DFT results

## intermetallic IrAl3 [P63/mmc, No. 194], (10-11) slab
DFT-r2SCAN results
E_vac − EF: 4.25 eV

## intermetallic WNi4 [I4/m, No. 87], (121) slab, ISPIN = 1
DFT-r2SCAN results
E_vac − EF: 5.12 eV

## Ba5O4 (barium oxide) [I4/m, No. 87], (100) slab
DFT-r2SCAN results
E_vac − EF: 2.28 eV

## Sc8N5 (scandium nitride) [R-3m, No. 166], (0001) slab
DFT-r2SCAN results
E_vac − EF: 4.30 eV

## TbB [Cmcm], (010) surface
r²SCAN+D4 results
E_vac − EF: 3.46 eV

## MnCo2Ga4 [P4/mmm], (111) surface
DFT-r2SCAN results
E_vac − EF: 4.32 eV

## intermetallic ZrPd6Tl [P4/mmm, No. 123], (112) slab
DFT-r2SCAN results
E_vac − EF: 4.53 eV

## CaPtCd2 [Cmcm], (001) surface
DFT-r2SCAN results
E_vac − EF: 3.71 eV

## SrRhSi2 (strontium rhodium silicide) [Cmcm, No. 63], (131) slab
DFT-r2SCAN results
E_vac − EF: 3.49 eV

## Cu2FeSn3S8 (copper iron tin sulfide) [R-3m, No. 166], (10-11) slab, ISPIN = 1
r²SCAN+rVV10 results
E_vac − EF: 5.18 eV

## intermetallic LaPd2Ga [Pnma, No. 62], (100) slab
DFT-PBEsol results
E_vac − EF: 2.68 eV

## RuB4 (ruthenium boride) [Pmmn, No. 59], (110) slab
DFT-r2SCAN results
E_vac − EF: 5.36 eV

## BaAu2In2 [Pnma], (201) surface
DFT-r2SCAN results
E_vac − EF: 3.61 eV

## intermetallic SrInBi2 [P4/nmm, No. 129], (112) slab
r²SCAN+rVV10 results
E_vac − EF: 3.81 eV

## FeNbSe3 (iron niobium selenide) [P21/m, No. 11], (100) slab
r²SCAN+rVV10 results
E_vac − EF: 5.42 eV

## intermetallic La2In [P-6m2, No. 187], (11-24) slab
DFT-r2SCAN results
E_vac − EF: 3.03 eV

## gamma-AlTi [P4/mmm, No. 123], (110) slab
r²SCAN+rVV10 results
E_vac − EF: 4.16 eV

## intermetallic TiNbIr2 [P4/mmm, No. 123], (111) slab
DFT-r2SCAN results
E_vac − EF: 4.30 eV

## Ca3Pd2Cu [Pnma], (001) surface
DFT-r2SCAN results
E_vac − EF: 3.02 eV

## intermetallic Rh6AgIn5 [Cmmm, No. 65], (132) slab
DFT-r2SCAN results
E_vac − EF: 4.57 eV

## Sm2BiO2 (samarium bismuth oxide) [I4/mmm, No. 139], (103) slab
r²SCAN+rVV10 results
E_vac − EF: 3.61 eV

## Mg2Co3Si (magnesium cobalt silicide) [P63/mmc, No. 194], (10-11) slab
DFT-r2SCAN results
E_vac − EF: 3.72 eV

## intermetallic Mg3RhSn [Cmcm, No. 63], (110) slab
DFT-PBEsol results
E_vac − EF: 3.52 eV

## Sc3BC3 [C2/m, No. 12], (100) slab
DFT-r2SCAN results
E_vac − EF: 3.66 eV